Simulation summary

## bare amorphous InGaZnO$_{4}$ substrate, surface Ga atom (bonded to 3 O, and to F of the adsorbate; 1.6 Å below the adsorbate-free surface's top heavy atom) beside reacted F2 (split into F (on Ga and Zn) and F (on Zn)), adsorbed at an areal density of 0.86/nm²
r2SCAN ΔSCF on r2SCAN+rVV10 geometries results
remark: its lab check passed, but had no case like this; one small patch, and a learned potential made the glass; its calibration, in a metal, may not carry over; other products may be lower
Ga 2p3/2 core-electron binding energy (CEBE) from the adsorbate-free substrate's vacuum level on a scale anchored to one measured line: 1123.03 eV